DFT results

transition-state theory on rev-vdW-DF2//r2SCAN+rVV10 (no better than guessing on published processes) predicts that the initial uptake of tricarbonyl(trimethylenemethane)ruthenium after the inhibitor 3-hexyne (100 Pa; a layer with a one-molecule gap in each cell wherever it stays) on clean TiN(100) vs. amorphous Si3N4 (4.3 NH2/nm², 4.3 NH/nm²) (precursor pressure at the surface 10 Pa) (remark: this method missed its lab check on sticking probabilities; first steps on ideal surfaces, not a film's selectivity; one patch of a glass that a learned potential made; the limits are for a further step that takes 1 s or no time; the slab has a lower form; this approach missed its lab check on selectivity) has a lower end of the estimated range of log10 of the TiN(100) versus Si3N4 uptake-rate ratio at 150 °C of 3.8, a lower end of the estimated range of log10 of the TiN(100) versus Si3N4 uptake-rate ratio at 250 °C of 0.6, a log10 of the TiN(100)/Si3N4 uptake rate ratio, upper limit, at 150 °C of 13.7 and a log10 of the TiN(100)/Si3N4 uptake rate ratio, upper limit, at 250 °C of 12.0.